Calculated properties

Q: What does GGA-PBEsol give for orthorhombic BaSrRu₂O₆ (Amm2) ((010)-plane biaxial strain: +0.5%)?
A: The first-shell Ru bond distance (max.) is 2.040 Å and the out-of-plane strain normal to (010) is -0.218 %.

Task: estimate the GGA-PBEsol result for orthorhombic GdLaRu₄Si₄ (Cmmm).
Answer: first-shell Ru bond distance (max.) 2.374 Å

Q: What does GGA-PBE give for monoclinic RuCoSn₂ (P2₁) ((010)-plane biaxial strain: -0.5%)?
A: The first-shell Ru bond distance (max.) is 3.214 Å and the out-of-plane strain normal to (010) is 0.464 %.

Q: What does GGA-PBEsol give for orthorhombic Ru₂P (Pnma) ((001)-plane biaxial strain: +0.5%)?
A: The first-shell Ru bond distance (max.) is 2.504 Å and the out-of-plane strain normal to (001) is -0.575 %.